Computed values

LC-ωPBE-D3(BJ)/SMD//B3LYP-D4 run on etch reaction in which H3PO4 in water breaks the Zn-O bond of Zn(OH)(H2O)2-OGa(OH)2(H2O) (a cluster mimicking IGZO, ITO or another oxide of In, Ga, Zn or Sn), with 3 extra explicit water molecules and 1 M etchant, route where the new group first attaches to the metal (remark: this method missed its lab check; includes the metal's uptake of water; the metal may hold too few waters; forms with a further bridge, which can be much lower, were left out) finished: ΔG of the reactant complex vs. separated reactants (25 °C) = -39.7 kJ mol⁻¹, Gibbs energy of activation Δ‡G for TS1 measured from the isolated reactants (formation of the Zn-O bond, 25 °C) = -31.4 kJ mol⁻¹, G_rel of the intermediate after coordination of a new non-water ligand to the metal and before bond cleavage (25 °C, reference: separated reactants) = -59.2 kJ mol⁻¹, Gibbs energy of the Zn–O cleavage transition state (TS2) at 25 °C measured from the reactants at infinite separation = -46.6 kJ mol⁻¹, ΔG of the product complex vs. separated reactants (25 °C) = -49.8 kJ mol⁻¹
ωB97M-V/SMD//B3LYP-D4 run on Si-O bond breaking by aqueous HF/H3PO4 etchant in the Si(OSiH3)2(CH3)-OSiH3 cluster model of low-k carbon-doped oxide, explicit solvation by 3 extra waters, 1 molar etchant in preassociated form, associative channel (remark: this method missed its lab check) finished: ΔG of the reactant complex vs. separated reactants (25 °C) = 31.7 kJ mol⁻¹, free energy of TS1 (Si–F formation with H transfer) relative to the isolated reactants at 25 °C = 74.4 kJ mol⁻¹, Gibbs free energy at 25 °C of adduct intermediate Int1 referenced to the infinitely separated reactants = 66.6 kJ mol⁻¹, relative Gibbs energy of the adduct INT2 (25 °C, separated reactants as zero) = 51.3 kJ mol⁻¹, ΔG(separated reactants → Si-O cleavage TS3) at 25 °C = 52.6 kJ mol⁻¹, ΔG of the product complex vs. separated reactants (25 °C) = 22.7 kJ mol⁻¹